First-principles data

compound	symmetry	system	functional	result
Mg2SeI2	R-3m	sheet, 1L nanosheet	HSE06+D3	mean distance to the nearest neighbour 2.817 Å; height between the outermost atoms 6.499 Å; lattice constant a 4.005 Å
MnFe4Al3(110) surface	P4/mmm	slab thickness = 7.9 Å	DFT-PBEsol	mean distance to the nearest neighbour 2.411 Å; distance between the film's outermost nuclei 6.647 Å; shortest distance between two atoms 2.298 Å
InSbSnS	R3m	(11-20) surface, 7.1 Å film	DFT-r2SCAN	mean distance to the nearest neighbour 2.627 Å; distance between the film's outermost nuclei 5.293 Å; shortest distance between two atoms 2.542 Å
Mg2Cd3STe4	Imm2	(100) surface, 6.7 Å film	DFT-HSE06	mean distance to the nearest neighbour 2.643 Å; distance between the film's outermost nuclei 5.070 Å; shortest distance between two atoms 2.371 Å
SrMgAu2Ge2(11-20) surface	P-3m1	slab thickness = 6.6 Å	DFT-r2SCAN	mean distance to the nearest neighbour 2.702 Å; distance between the film's outermost nuclei 4.992 Å; shortest distance between two atoms 2.572 Å
Fe5Rh(100) surface	C2/m	slab thickness = 4.3 Å	DFT-r2SCAN	mean distance to the nearest neighbour 2.440 Å; distance between the film's outermost nuclei 2.823 Å; shortest distance between two atoms 2.413 Å
Pr2CuO4	I4/mmm	(100) surface, 3.9 Å film	DFT-PBEsol	mean distance to the nearest neighbour 2.097 Å; distance between the film's outermost nuclei 2.179 Å; shortest distance between two atoms 1.958 Å
BiGaO3(010) surface	Pmc21	slab thickness = 11.8 Å	DFT-HSE06	mean distance to the nearest neighbour 1.952 Å; distance between the film's outermost nuclei 10.51 Å; shortest distance between two atoms 1.819 Å
HoFe2B2(100) surface	I4/mmm	slab thickness = 3.6 Å	DFT-PBEsol	mean distance to the nearest neighbour 1.991 Å; distance between the film's outermost nuclei 2.806 Å; shortest distance between two atoms 1.694 Å
LaPt2Ga(11-20) surface	P63/mmc	slab thickness = 10.9 Å	DFT-r2SCAN	mean distance to the nearest neighbour 2.670 Å; distance between the film's outermost nuclei 8.872 Å; shortest distance between two atoms 2.531 Å
Ta5Nb4Ru(110) surface	P4/mmm	slab thickness = 9.1 Å	DFT-r2SCAN	mean distance to the nearest neighbour 2.720 Å; distance between the film's outermost nuclei 6.922 Å; shortest distance between two atoms 2.561 Å
Lu2MoO6(101) surface	I-42m	slab thickness = 7.7 Å	DFT-HSE06	mean distance to the nearest neighbour 1.928 Å; distance between the film's outermost nuclei 6.590 Å; shortest distance between two atoms 1.752 Å